DFT results

| compound | symmetry | theory | remark | result |
|---|---|---|---|---|
| orthorhombic K2PtTe2 | Immm, orthorhombic | HSE06 | - | calculated direct band gap 2.20 eV; calculated band gap including spin-orbit coupling 1.39 eV; calculated minimum direct band gap with spin-orbit coupling 2.05 eV |
| trigonal TlW2MoO8 | P-3m1, trigonal | r2SCAN+U | - | calculated direct band gap 3.20 eV; calculated band gap including spin-orbit coupling 2.98 eV |
| monoclinic AgBSe2 | P21, monoclinic | HSE06 | - | calculated direct band gap 1.98 eV; calculated band gap including spin-orbit coupling 1.49 eV |
| CoPtTaO6 | P42nm | r2SCAN+U | - | calculated direct band gap 1.56 eV; calculated band gap including spin-orbit coupling 1.36 eV; calculated minimum direct band gap with spin-orbit coupling 1.49 eV |
| monoclinic K2Na2Sm4Ta2O13 | C2/c, monoclinic | HSE06 | 4f levels left out | calculated direct band gap 5.57 eV; calculated band gap including spin-orbit coupling 5.56 eV; calculated minimum direct band gap with spin-orbit coupling 5.56 eV |
| orthorhombic Na2ZnSi2O6 | Fdd2, orthorhombic | HSE06 | - | calculated direct band gap 5.92 eV; calculated band gap including spin-orbit coupling 5.88 eV |
| orthorhombic AlSbO4 (aluminium antimonate) | Pnc2, orthorhombic | HSE06 | - | calculated direct band gap 4.05 eV; calculated band gap including spin-orbit coupling 3.98 eV; calculated minimum direct band gap with spin-orbit coupling 4.06 eV |
| orthorhombic Ca2BiVO6 | Cmc21, orthorhombic | HSE06 | - | calculated direct band gap 4.22 eV; calculated band gap including spin-orbit coupling 4.03 eV; calculated minimum direct band gap with spin-orbit coupling 4.05 eV |